First-principles data

With DFT (PBEsol), we obtain for an isolated Y adatom on Pd(100) a nearest-neighbor Pd distance at the lowest-energy site of 2.61 Å, a had at the global-minimum site (zero at the clean surface's outermost atom) of 1.75 Å, a Bader partial charge at the energetically preferred site of 1.47 e and a Hirshfeld spin moment (absolute value) of the adsorbed atom at its global-minimum adsorption site of 0.00 Bohr magnetons.